First-principles data

Formula & Case & Theory & Remark & ΔE_onset (O K-edge XAS, relative to the same atom without the defect) [eV] & O K-edge absorption centroid shift relative to the same atom without the defect [eV] \\
\hline
low-density amorphous structure of InGaZnO4 at 5.53 grams per cubic centimetre & O atom (of a hydroxyl; neighbours In at 2.09 Å (which has 5 O), In at 2.18 Å (5 O); H at 0.968 Å; 0.97 Å from the defect) at interstitial H (charge +1; as a hydroxyl; nearest metals In at 2.5 Å, In at 2.6 Å, Ga at 2.9 Å, In at 3.2 Å and In at 3.5 Å) & r2SCAN with a full core hole & such values missed their lab check; a learned potential made the glass & 2.71 & 1.00 \\